N/Cu(100) with 11.8 N atoms nm⁻² adsorbed on the originally clean surface, in-plane supercell area: 1.01 nm2; RPBE//r²SCAN+rVV10 (remark: r2SCAN+rVV10 missed its lab check on level shifts; the slab may be too thin); surface work function 4.31 eV; change in surface work function compared with the surface before modification -0.03 eV
AlCl-covered Ni(111), periodic surface cell of 0.85 square nanometres; rev-vdW-DF2; work function for an areal density of 5.9 adsorbates per nm² 5.21 eV; adsorbate Bader charge, averaged over the adlayer, at 5.9 adsorbates/nm² 1.01 e; work function for an areal density of 7.1 adsorbates per nm² 4.64 eV; adsorbate Bader charge, averaged over the adlayer, at 7.1 adsorbates/nm² 0.96 e; work function for an areal density of 8.3 adsorbates per nm² 5.11 eV; adsorbate Bader charge, averaged over the adlayer, at 8.3 adsorbates/nm² 1.02 e
BH-covered Rh(111), periodic surface cell of 1.01 square nanometres; rev-vdW-DF2; work function for an areal density of 23.8 adsorbates per nm² 4.79 eV; adsorbate Bader charge, averaged over the adlayer, at 23.8 adsorbates/nm² 0.11 e
CoSi2 (Fm-3m), freestanding 0.61 nm thick membrane with (111) surface orientation, made, 6-atomic-layer slab, Si-terminated on both sides, unrelaxed spacing of 0.77 Å to the subsurface Co layer, ordered O adlayer of 8.2 atoms/nm² on the top surface; RPBE on rescaled r²SCAN geometries (remark: this method missed its lab check on elements' work functions); mean work function φ (upper and lower surfaces) 5.96 eV
clean (110) surface of molybdenum, full inhibitor layer of pentanenitrile (bound by BuCN → C5H8N* + ½ H2), inhibitor coverage 2.6 nm⁻² (molecules), 1.54 nm² cell; r²SCAN+rVV10; work function (WF) 3.39 eV
Ru (P63/mmc), freestanding 0.68 nm thick membrane with (11-20) surface orientation, made, number of atomic layers N = 5; DFT (r2SCAN) (remark: this method missed its lab check on elements' work functions; magnetic here, unlike the bulk, perhaps spuriously); Φ 4.36 eV
an adlayer of Cp on Al/Sc-terminated Al3Sc(111), 1.16 nm² cell; rev-vdW-DF2 (remark: at best metastable in rev-vdW-DF2; a forced packing, past saturation); work function for an areal density of 4.3 adsorbates per nm² 4.31 eV; adsorbate Bader charge, averaged over the adlayer, at 4.3 adsorbates/nm² -0.66 e
CuAl2 (I4/mcm), freestanding 0.75 nm thick membrane with (101) surface orientation, made, 12-atomic-layer slab, Al-terminated on both sides, unrelaxed spacing of 0.34 Å to the subsurface Cu layer; DFT (r2SCAN) (remark: this method missed its lab check on elements' work functions); Φ 4.59 eV